First-principles data

underdense amorphous InGaZnO4 of density 4.75 g/cm³, O atom (bonded to 1 In, 2 Ga and 1 Zn; 3.90 Å from the defect) at interstitial H (charge +1; as a hydroxyl; nearest metals Zn at 2.5 Å, In at 2.6 Å, Zn at 2.6 Å, In at 2.8 Å and In at 3.0 Å) | r2SCAN (remark: such values missed their lab check; a learned potential made the glass) | ¹⁷O quadrupole coupling constant (C_Q) -3.40 MHz | EFG asymmetry parameter η 0.77